DFT results

## (001) monoclinic CaPb$_2$UO$_6$ surface [#14], PbO termination above O
DFT (r2SCAN) results
azimuthally averaged tensile surface stress: -0.5 N/m

## TaVO5 [Pnma], (101) surface, ending in O over 2 O and V, from the bulk band edges
hybrid DFT (HSE06) results
ionization energy: 10.33 eV